First-principles data

formula	case	theory	remark	vacuum level shift relative to the unmodified surface, referenced to the electrostatic potential deep in the slab [eV]
initially clean GaAs(110) after adsorption of 13.3 O atoms per nm²	1.35 nm^2 surface supercell	rev-vdW-DF2//r2SCAN+rVV10	a rebuilt layer, which a real surface needn't reach; r2SCAN+rVV10 missed its lab check on level shifts	0.39
initially bare tetragonal SrTiO3(001), SrO-ended, after replacing 0.8 O per nm² by S	1.21 nm^2 surface supercell	RPBE//r2SCAN+rVV10	-	0.69